Compound & Case & Functional & Remark & Result \\
\hline
CH3CH(CH3)O(ads) → CH3C(CH3)O(ads) + H(ads) on the Pt(111) surface & - & RPBE//rev-vdW-DF2 & - & intrinsic activation energy of the surface step, from the adsorbed reactant 0.04 eV \\
reaction AlCpCl* → AlCl* + (Cp)* on Al/Cu-terminated η2-CuAl(001) (axes b < c < a) & - & rev-vdW-DF2 & this method missed its lab check & intrinsic activation energy of the surface step, from the adsorbed reactant 0.31 eV \\
dissociation of adsorbed SiH4 into adsorbed SiH3 and H on I-covered, Si-terminated tetragonal MoSi2(112) (6.5 I nm⁻²) & 1.24 nm² of surface per periodic cell & r2SCAN+rVV10//rev-vdW-DF2 & the same calculation in rev-vdW-DF2 missed its lab check on clean surfaces' barriers; the surface itself rearranges; the layer has a lower arrangement that the search missed & intrinsic activation energy of the surface step, from the adsorbed reactant 1.18 eV \\
the reaction CH3OH* → CH3* + OH* on Rh(111) precovered with 1.9 (MeCp) per nm² & 1.57 nm² cell & rev-vdW-DF2 & this method missed its lab check on clean surfaces' barriers & intrinsic activation energy of the surface step, from the adsorbed reactant 1.95 eV; reverse barrier height, Eb,rev, from products at infinite separation on the surface 2.17 eV; apparent activation barrier, referenced to the gas-phase reactant 1.44 eV \\
H loss from adsorbed Si3H8 to give SiH3SiH2SiH2* and H* on the Ni/Si termination of NiSi(111) after preadsorption of 8.6 CO/nm² & 1.16 nm² of surface per periodic cell & RPBE//rev-vdW-DF2 & the surface itself rearranges; the layer rearranges into a higher form than its reference, and a lower one may exist; the saddle is mainly another motion than the bond's breaking; the reactant is unbound in this method, so this means little & intrinsic activation energy of the surface step, from the adsorbed reactant 1.52 eV \\
the reaction Al(CH3)3* → Al(CH3)2* + CH3* on Mo(321) precovered with 7.2 Cl per nm² & 1.11 nm² cell & rev-vdW-DF2 & this method missed its lab check on clean surfaces' barriers; an adsorbed state may be short-lived; the layer rearranges into a higher form than its reference, and a lower one may exist & intrinsic activation energy of the surface step, from the adsorbed reactant 0.09 eV \\
the reaction Ru(acac)2(CO)2* → Ru(acac)(CO)2* + acac* on Ru(0001) precovered with 5.7 CO per nm² & 1.59 nm² cell, acac: acetylacetonate & RPBE//rev-vdW-DF2 & a lower path may have been missed; DFT didn't follow the whole path; the reactant is unbound in this method, so this means little & intrinsic activation energy of the surface step, from the adsorbed reactant 0.81 eV \\
the reaction HfH(cyclo[CCHCHCHCH])* → Hf(cyclo[CCHCHCHCH])* + H* on Hf/N-terminated HfN(100) & - & rev-vdW-DF2 & this method missed its lab check & intrinsic activation energy of the surface step, from the adsorbed reactant 1.33 eV \\
the reaction Sc(N(CH3)2)3* → Sc(CH3NCH2)(N(CH3)2)2* + H* on Al/Sc-terminated Al3Sc(111) precovered with 5.4 C2H5 per nm² & 2.03 nm² cell & r2SCAN+rVV10//rev-vdW-DF2 & the same calculation in rev-vdW-DF2 missed its lab check on clean surfaces' barriers; the barrier may be too high, as the path starts above the reactants' lowest state & intrinsic activation energy of the surface step, from the adsorbed reactant 1.28 eV; apparent activation barrier, referenced to the gas-phase reactant 0.25 eV \\
dissociation of adsorbed Al(C2H5)3F into adsorbed Al(C2H5)3 and F on the Al/Ru-terminated RuAl(110) surface & - & r2SCAN+rVV10//rev-vdW-DF2 & the same calculation in rev-vdW-DF2 missed its lab check; a bond is so stretched that an adsorbate may be little more than its pieces; the slab's lower magnetic state isn't used; the top lies below the separated reactants or products & intrinsic activation energy of the surface step, from the adsorbed reactant 0.31 eV \\
H atom transfer from adsorbed CH3CH2CH3 to the Al-terminated NiAl(100) surface, leaving CH3CH2CH2* & - & optB88-vdW//rev-vdW-DF2 & the same calculation in rev-vdW-DF2 missed its lab check & intrinsic activation energy of the surface step, from the adsorbed reactant 0.98 eV; apparent activation barrier, referenced to the gas-phase reactant 0.65 eV \\
dissociation step *COOH → *CO + *OH on the (100) facet of Ir & - & rev-vdW-DF2 & this method missed its lab check & intrinsic activation energy of the surface step, from the adsorbed reactant 0.54 eV \\
the reaction Al(Me-amd)* → Al* + Me-amd* on Al/Cu-terminated θ-CuAl2(101) & Me-amd: N,N'-dimethylacetamidinate & RPBE//rev-vdW-DF2 & - & intrinsic activation energy of the surface step, from the adsorbed reactant 0.83 eV \\
the reaction Al(CH3)2Cl* → Al(CH3)2* + Cl* on Al-terminated Al3Ti(110) precovered with 8.6 Br per nm² & 1.4 nm² cell & optB88-vdW//rev-vdW-DF2 & the same calculation in rev-vdW-DF2 missed its lab check on clean surfaces' barriers; the surface itself rearranges; the layer rearranges into a lower form than its reference; the layer has a lower arrangement that the search missed; counts from the reactant's rearranged layer; the top may be too high, as its layer is in a higher form than the reactant's; may include a further rebuilding of the surface & intrinsic activation energy of the surface step, from the adsorbed reactant 1.43 eV \\
the reaction Ru(cyclo[CH2CHCHCHCHCH])* → Ru* + cyclo[CH2CHCHCHCHCH]* on Ru/Si-terminated CsCl-type RuSi(110) precovered with 14.4 Si per nm² & 0.97 nm² cell & r2SCAN+rVV10//rev-vdW-DF2 & the same calculation in rev-vdW-DF2 missed its lab check on clean surfaces' barriers; only an estimate, as no saddle converged & intrinsic activation energy of the surface step, from the adsorbed reactant 2.46 eV; reverse barrier height, Eb,rev, from products at infinite separation on the surface 2.42 eV; coverage-induced shift of the transition-state energy from its clean-surface value, both relative to the gas phase -0.51 eV \\
dissociation of adsorbed Al(N(CH3)2)Br2 into adsorbed AlBr2 and adsorbed N(CH3)2 on Al-terminated D023-ZrAl3(110) & - & rev-vdW-DF2 & this method missed its lab check & intrinsic activation energy of the surface step, from the adsorbed reactant 0.78 eV; apparent activation barrier, referenced to the gas-phase reactant -1.99 eV \\
scission of surface-bound CHCN into surface-bound CH and CN on the Co/Si termination of CoSi2(110) & - & rev-vdW-DF2 & this method missed its lab check; the barrier may be too low, as DFT didn't follow the whole path & intrinsic activation energy of the surface step, from the adsorbed reactant 1.22 eV \\
cleavage of Si2Cl6* into SiCl2SiCl3* + Cl* on a NiSi2(111) slab terminated by Si and pre-covered by 5.2 CH2CHCH2 per nm² & 1.15 nm² of surface per periodic cell & r2SCAN+rVV10//rev-vdW-DF2 & the same calculation in rev-vdW-DF2 missed its lab check on clean surfaces' barriers; the surface itself rearranges; the layer has a lower arrangement that the search missed; the search may have missed a lower arrangement of the layer; the barrier may be too low, as DFT didn't follow the whole path & intrinsic activation energy of the surface step, from the adsorbed reactant 2.43 eV \\
dissociation of adsorbed Al(CH3CH(CH2)CH3)2F into adsorbed Al(CH3CH(CH2)CH3)2 and F on Al-terminated Ni2Al3(10-11) & - & rev-vdW-DF2 & this method missed its lab check & intrinsic activation energy of the surface step, from the adsorbed reactant 0.62 eV; apparent activation barrier, referenced to the gas-phase reactant -1.53 eV \\
dissociation of adsorbed SiH3Cl into adsorbed SiH2Cl and H on F-covered, Si-terminated tetragonal WSi2(112) (16.9 F nm⁻²) & 1.24 nm² of surface per periodic cell & RPBE//rev-vdW-DF2 & the surface itself rearranges; the layer has a lower arrangement that the search missed; the barrier may be too high, as the path starts above the reactants' lowest state; the layer rearranges into a higher form than its reference, and a lower one may exist; may include a further rebuilding of the surface; the reactant is unbound in this method, so this means little & intrinsic activation energy of the surface step, from the adsorbed reactant 3.26 eV \\
formation of Co(CO)3* and NO* from Co(CO)3(NO)* on the Co/Si-terminated (100) facet of CoSi already carrying 13.7 Si adatoms per nm² & 1.17 nm² of surface per periodic cell & RPBE//rev-vdW-DF2 & an adsorbed state may be short-lived; the surface itself rearranges & intrinsic activation energy of the surface step, from the adsorbed reactant 0.12 eV \\
the reaction SiClI2* → SiI2* + Cl* on Si-terminated C49-TiSi2(021) (axes a < c < b) & - & optB88-vdW//rev-vdW-DF2 & the same calculation in rev-vdW-DF2 missed its lab check; the surface itself rearranges; an adsorbate has partly split & intrinsic activation energy of the surface step, from the adsorbed reactant 0.51 eV \\
the reaction Si3H8* → SiH3SiHSiH3* + H* on Si-terminated Mo3Si(110) precovered with 3.7 N(CH3)2 per nm² & 1.35 nm² cell & r2SCAN+rVV10//rev-vdW-DF2 & the same calculation in rev-vdW-DF2 missed its lab check on clean surfaces' barriers; the layer rearranges into a higher form than its reference, and a lower one may exist; an adsorbate has partly split; the search may have missed a lower arrangement of the layer & intrinsic activation energy of the surface step, from the adsorbed reactant 0.05 eV; reverse barrier height, Eb,rev, from products at infinite separation on the surface 0.62 eV \\
Si2Cl6* → 2 SiCl3* step on the Si-terminated NbSi2(10-12) surface at a precoverage of 3.3 N(CH3)2 per nm² & 1.53 nm² of surface per periodic cell & r2SCAN+rVV10//rev-vdW-DF2 & the same calculation in rev-vdW-DF2 missed its lab check on clean surfaces' barriers; an adsorbed state may be short-lived; the surface itself rearranges; the layer rearranges into a higher form than its reference, and a lower one may exist; the search may have missed a lower arrangement of the layer; a lower path, on which other bonds change too, may exist; only an estimate, as no saddle converged & intrinsic activation energy of the surface step, from the adsorbed reactant 1.91 eV \\
the reaction Ta(NH3)F5* → TaF5* + NH3* on N-terminated ε-TaN(10-11) & - & optB88-vdW//rev-vdW-DF2 & the same calculation in rev-vdW-DF2 missed its lab check & intrinsic activation energy of the surface step, from the adsorbed reactant 0.86 eV \\
the reaction NiCp(NO)* → Ni(NO)* + (Cp)* on Ni-terminated δ-Ni2Si(100) (axes b < a < c) precovered with 13.4 Si per nm² & 1.05 nm² cell & rev-vdW-DF2 & this method missed its lab check on clean surfaces' barriers; an adsorbed state may be short-lived; the barrier may be too high, as the path starts above the reactants' lowest state; the surface itself rearranges; DFT didn't follow the whole path & intrinsic activation energy of the surface step, from the adsorbed reactant 1.56 eV \\